formula  space group  functional  remark  E_mix (ref. SeO2 and TeO2, both Pmc21) [meV/atom]
TeSe3O8  Pm  MACE-MPA-0+D3(BJ) (machine-learned potential)  doubtful: the cell and its end members may not have kept one structure  1.300